Computed values

1. rutile GeO2 (space group P42/mnm), B on Ge's site: DD-RSH-CAM (remark: this charge state isn't settled) r_min(B–O), charge state q = -1 1.40 Å, B dopant offset from the lattice site at q = -1 1.01 Å
2. bromellite (beryllium monoxide), B in an interstitial position: r2SCAN meta-GGA (remark: the guest may have taken a host atom's site) r_min(B–O), charge state q = +3 1.46 Å
3. MgAl2O4 spinel (space group Fd-3m), B on Mg's site: r2SCAN meta-GGA (remark: this charge state isn't settled) r_min(B–O), charge state q = 0 1.54 Å, B dopant offset from the lattice site at q = 0 0.92 Å
4. HfZrO4 (space group P21), B on Zr's site, an ordered alloy: r2SCAN meta-GGA r_min(B–O), charge state q = +3 1.46 Å, B dopant offset from the lattice site at q = +3 0.88 Å, r_min(B–O), charge state q = 0 1.37 Å, B dopant offset from the lattice site at q = 0 1.25 Å, r_min(B–O), charge state q = -1 1.37 Å, B dopant offset from the lattice site at q = -1 1.25 Å
5. rutile titanium(IV) oxide (space group P42/mnm), B in an interstitial position: DD-RSH-CAM (remark: this charge state isn't settled) r_min(B–O), charge state q = +3 1.48 Å, r_min(B–O), charge state q = +2 1.47 Å